{"formula": "monoclinic Ge1 Ni1 Pt1 Si1", "sg": "Pm", "case": "-1.5% biaxial strain in the (001) plane", "xc": "PBEsol", "density of electronic states g(E) within roughly 0.2 eV on either side of the Fermi level [states/eV per atom]": 0.372}
{"formula": "Mg2PbAsBr3", "sg": "P4/mmm", "xc": "PBE", "density of electronic states g(E) within roughly 0.2 eV on either side of the Fermi level [states/eV per atom]": 0.130}